DFT results

formula	system	functional	remark	initial-state oxygen 1s core-electron binding energy minus its mean value in the film without defects [eV]	O 1s binding energy shift in the initial-state approximation, relative to the same atom without the defect [eV]
low-density amorphous InGaZnO4 (4.75 g/cm³)	O atom (bonded to 1 In, 1 Ga and 2 Zn; 3.41 Å from the defect) at an O vacancy (charge 0; the missing O was bonded to 1 Ga and 2 Zn; nearest metals Ga at 1.5 Å, Zn at 1.7 Å, Zn at 2.8 Å, In at 3.1 Å and Ga at 3.6 Å)	r2SCAN	not checked against measurements; a learned potential made the glass; with the core hole its sign may differ	0.26	0.05
a-InGaZnO (In:Ga:Zn = 5:1:3)	O atom (bonded to 3 In and 1 Zn; 3.20 Å from the defect) at an O vacancy holding two H (charge +2; as one H on metal and a hydroxyl; the missing O was bonded to 2 In and 1 Zn; nearest metals In at 2.0 Å, In at 2.1 Å, Zn at 2.3 Å, In at 3.2 Å and Zn at 3.3 Å)	r2SCAN	not checked against measurements; a learned potential made the glass; without the cell's charged background, about 0.2 eV higher per unit of positive charge; with the core hole its sign may differ	-0.04	0.10